Calculations on TaNbC (space group P3m1) with DFT (PBEsol) yield a Debye temperature Θ$_D$ from the average sound velocity of 456.8 K. Calculations on MgZn3Se4 (space group I-42m) with DFT (PBEsol) yield a Debye temperature Θ$_D$ from the average sound velocity of 260.6 K. With DFT (PBEsol), we obtain for WVC$_2$ (space group P$\bar{6}$m2) a Debye temperature Θ$_D$ from the average sound velocity of 674.0 K. With DFT (PBEsol), we obtain for TiWC (space group P3m1) a Debye temperature Θ$_D$ from the average sound velocity of 485.7 K. Calculations on GeO$_2$ (space group I4$_1$/amd) with PET-OMAD-S (machine-learned potential) yield a Debye temperature Θ$_D$ from the average sound velocity of 606.7 K. When GeO2 (tetragonal, P42/mnm) is measured, the Debye temperature is 870 K. With DFT (PBE), we obtain for ordered AlSb$_{0.5}$As$_{0.5}$ (space group P$\bar{4}$m2) a Debye temperature Θ$_D$ from the average sound velocity of 325.0 K. With DFT (PBEsol), we obtain for Li$_8$S$_3$O (space group Pm$\bar{3}$m) a Debye temperature Θ$_D$ from the average sound velocity of 579.0 K. With DFT (PBEsol), we obtain for TiNbRu$_2$ (space group P4/mmm) a Debye temperature Θ$_D$ from the average sound velocity of 417.7 K. Calculations on monoclinic ZrO2 (space group P21/c) (at 12 GPa) with DFT (PBEsol) yield a Debye temperature Θ$_D$ from the average sound velocity of 593.9 K. With DFT-LDA, we obtain for ordered Cs$_{0.25}$Na$_{0.75}$Cl (space group Pm$\bar{3}$m) a Debye temperature Θ$_D$ from the average sound velocity of 224.2 K. Calculations on wurtzite AlN (space group P63mc) with DFT (PBEsol) yield a Debye temperature Θ$_D$ from the average sound velocity of 917.5 K. In the lab, AlN (P63mc) shows a Debye temperature of 1150 K (wurtzite). With DFT (PBEsol), we obtain for ordered Sn$_{0.5}$Ge$_{0.25}$Si$_{0.25}$ (space group P$\bar{4}$m2) ((001)-plane biaxial strain: +1.2%) a Debye temperature Θ$_D$ from the average sound velocity of 283.6 K.